{"compound": "Li₄NbO₅", "space_group": "P1", "method": "HSE06 hybrid DFT", "calculated Eg [eV]": 5.27}
{"compound": "KNaRu2O6", "space_group": "P4/mmm", "method": "HSE06 hybrid DFT", "calculated Eg [eV]": 1.48}